First-principles data

With PBEsol on HSE06 geometries, we obtain for interstitial O in bixbyite In2O3 (space group Ia-3) (charge -1, spin 1/2, about C1 symmetry, nucleus: In with 7 O at 2.14 to 2.38 Å, 2.38 Å from the atom with the most spin) (remark: this charge is never the stable one) a NQCC of ¹¹⁵In of 150 MHz and a spin-up minus spin-down electron count in the atom's Voronoi cell of 0.003 electrons.
Calculations on an oxygen–zinc divacancy in monoclinic InGaZnO₄ (space group P2/m) (Ga and Zn ordered in rows, charge +1, spin 1/2, on the O site with 2 Ga and 2 Zn at a mean 1.99 Å, about C1 symmetry, nucleus: In with 6 O at 2.12 to 2.23 Å, 2.22 Å from the atom with the most spin) with DD-PBE0 on HSE06 geometries yield a NQCC of ¹¹⁵In of 178 MHz and a spin-up minus spin-down electron count in the atom's Voronoi cell of -0.005 electrons.